Simulation summary

According to DFT-r2SCAN, Al3 Cu1 Ge2 Tb3 in P6̄2m, hexagonal has an ε_2^inter(0.5 eV) of 32, an ε_2^inter(0.75 eV) of 15, an ε_2^inter(1 eV) of 16, an ε_2^inter(1.25 eV) of 21, an ε_2^inter(1.5 eV) of 35 and an ε_2^inter(2 eV) of 25. According to r2SCAN+rVV10, C₁₄H₁₅N₅O₄ in P1̄, triclinic has a C 2p orbital occupancy per atom of 2.7, an occupied C 2p band center relative to the valence band maximum of -5.85 eV, a H 1s orbital occupancy per atom of 0.7, an occupied H 1s band center relative to the valence band maximum of -6.47 eV, an O 2p orbital occupancy per atom of 4.4 and an occupied O 2p band center relative to the valence band maximum of -4.65 eV. At the DFT-r2SCAN level, Ca1 Pd5 Sc4 in P4/mmm, tetragonal shows a second-order elastic constant C11 of 147 GPa, a second-order elastic constant C12 of 80.2 GPa, a second-order elastic constant C13 of 69.7 GPa, a second-order elastic constant C33 of 167 GPa, a second-order elastic constant C44 of 34.4 GPa and a second-order elastic constant C66 of 43.2 GPa. According to DFT-r2SCAN, Cd3 Na3 O8 Os1 in R3̄m, rhombohedral has a μ_Os of 0.49 μB. At the r2SCAN+U level, Cs2 F6 Li2 Ni1 in C2/m, monoclinic shows a magnetization M of 0.18 μB per atom. At the r2SCAN+rVV10 shifted to the HSE06 gap level, KCa2Cd2Sb3 in Pnma shows a theoretical onset–gap separation (E_onset − E_gap) of 0.53 eV, a direct optical absorption onset E_onset at 10 μm⁻¹ of 2.10 eV, an α_direct at λ = 589 nm of 10 per μm and a limiting efficiency of a 0.5-micrometre-thick solar cell based on the direct absorption spectrum of 11.1 %. At the DFT-r2SCAN level, ordered La₂ZnIn₀.₅Al₀.₅ in R3̄m, rhombohedral shows a λ_dip (reflectance) of 670 nm and a minimum reflectance of the dip of 58 %. At the DFT-r2SCAN level, Ir1 Ru3 V2 in P2/m, monoclinic shows a formation energy from the elements of -0.25 eV/atom. According to DFT-r2SCAN, Ga4 Ir3 Pd1 in P4/mmm, tetragonal has an Ir-5d N(E_F) per eV per Ir atom of 0.52, a Pd-4d N(E_F) per eV per Pd atom of 0.33, a Ga-4s N(E_F) per eV per Ga atom of 0.080 and a Ga-4p N(E_F) per eV per Ga atom of 0.17. At the r2SCAN+rVV10 level, Fr2 Na1 Sb1 in P6₃/mmc, hexagonal shows a theoretical direct band gap of 0.54 eV, a theoretical energy gap including spin-orbit interaction of 0.38 eV and a theoretical E_g^dir (with SOC) of 0.38 eV. At the r2SCAN shifted to the HSE06 gap level, H13 Li1 Mg4 Ru2 in P6₃/mmc, hexagonal shows a n_∞ of 2.07, an ε_inf of 4.27, a refractive index at 589 nm of 2.12, a long-wavelength birefringence of 0.053, a birefringence Δn at 589 nm of 0.059 and a ν_d of 31. According to r2SCAN+rVV10, S4 Tb1 Tl2 Tm1 in P2/m, monoclinic has an out-of-plane hole effective mass (⊥ ab) of 0.19 m0, a hole mass along the b-axis of 0.62 m0 and a hole mass along the a-axis of 0.62 m0. According to r2SCAN+rVV10, Au1 Te2 Y6 in P6̄2m, hexagonal has a theoretical energy gap including spin-orbit interaction of 0.00 eV. At the DFT-r2SCAN level, Li₂NH (lithium imide) in Pnma, orthorhombic shows a volume of 8.0 Å^3/atom. According to r2SCAN+rVV10, Ba2PtIn in Cm has a small-sphere absorption in water over the 400–700 nm range of 35 μm²/μm³ and a small-sphere absorption in water over the 700–1350 nm range of 9.1 μm²/μm³. According to DFT-r2SCAN, Re2SbO6 in C2/c has an incompressibility of 162 GPa.